Calculated properties

| formula | case | functional | remark | Ead (negative values indicate attraction to the surface) [eV] |
|---|---|---|---|---|
| hexafluoroacetylacetone (enol) adsorbed on Ge(100)-(2×1), with one Cl on each dimer atom | coverage 0.78 per nm², intact | RPBE-D3//r²SCAN+rVV10 | not checked against measurements | -0.28 |
| MgCp2 adsorbed on β-Si3N4(0001) with 6.0 F and 6.0 NH per nm² | coverage 0.67 per nm², intact | rev-vdW-DF2//r²SCAN+rVV10 | not checked against measurements | -0.42 |